Compound & Symmetry & Case & Theory & Remark & Maximum zone-center phonon frequency (no LO-TO splitting) [1/cm] \\
\hline
ordered In0.5Ga0.5S & P4/mmm, #123 & - & SevenNet-l3i5 (machine-learned potential) & without LO-TO splitting & 240 \\
NiSi2 & Fm-3m & -1% uniaxial strain along [001] & revPBE & without LO-TO splitting & 330 \\
NiSe & P42/mmc & -1.5% uniaxial strain along [001] & PBEsol & without LO-TO splitting & 319 \\
hexagonal perovskite CsMgCl3 & - & - & PET-OMAD-S (machine-learned potential) & without LO-TO splitting & 380 \\